Computed values

Crystal & System & Functional & Remark & Defect formation energy at mid-gap [eV] \\
\hline
delta′-SrSiO3 & Li incorporated on the Sr sublattice, site 4e at 0.22 0.1 0.13, in the growth that favours it most & r²SCAN with HSE06 band edges & further charges may be stable & 0.27 \\